First-principles data

Experiment gives Cu (Fm-3m) a resistivity of 1.68 μΩ cm (cubic, 293 K).
Q: What does DFT-PBEsol give for copper (Cu) (#225)?
A: The bulk resistivity at room temperature is 1.6 μΩ·cm.